Compound & Space group & Functional & Maximum on-site magnetic moment [Bohr magnetons] & Spontaneous magnetization [T] & Fermi-level spin polarization magnitude [%] \\
\hline
Mn2TiIrO6 & R3 & r2SCAN+U & 4.01 & 0.96 & 100 \\